Calculated properties

With PET-OMat-S (machine-learned potential), we obtain for a neutral Nb vacancy (next to 9 Co, 3 Cu, 3 Nb and 1 Ti) in TiNb3Co7Cu in Cm (36-atom cell, from the pure elements) an E_f of 2.4 eV.